Simulation summary

We ran rev-vdW-DF2//r2SCAN+rVV10 on tetrakis(dimethylamido)hafnium adsorbed on a full inhibitor layer of methanethiol (bound by MeSH → CH3S* + ½ H2; 8.1 per nm²) on pristine W(110) (1.48 nm² cell) (remark: not checked against measurements) and found that its molecular E_ads, negative for exothermic adsorption is -0.64 eV.
When bis(ethylcyclopentadienyl)ruthenium adsorbed on a full inhibitor layer of bis(dimethylamino)dimethylsilane (bound by SiMe2(NMe2)2 + H* → SiC4H12N* + C2H7N; 1.4 per nm²), less one molecule per cell, on Cu2O(100) with 5.6 bridging OH per nm² (a model of copper's native oxide) (1.43 nm² cell) is calculated with optB88-vdW//r2SCAN+rVV10 (remark: not checked against measurements), the molecular E_ads, negative for exothermic adsorption is -1.44 eV.
We ran ωB97M-V//r2SCAN+rVV10 on HfCl4 adsorbed on a full inhibitor layer of butylphosphonic acid (bound by BuPO3H2 + OH* → PC4H10O3* + H2O; 3.3 per nm²) on a-HfO2 with a surface OH coverage of 6.7 per nm² (1.19 nm² cell) (remark: not checked against measurements; it binds more strongly between the inhibitors; one patch of a glass that a learned potential made) and found that its molecular E_ads, negative for exothermic adsorption is -1.57 eV.
When MoO2Cl2 adsorbed on a full inhibitor layer of acetic acid (bound by AcOH + OH* → C2H3O2* + H2O; 5.7 per nm²) on wz-CoO(0001) with 5.7 bridging OH nm⁻², as a model of the native oxide on cobalt (1.40 nm² cell) is calculated with HSE06-D3(BJ)//r2SCAN+rVV10 (remark: not checked against measurements; its electronic state is in doubt), the molecular E_ads, negative for exothermic adsorption is -0.29 eV.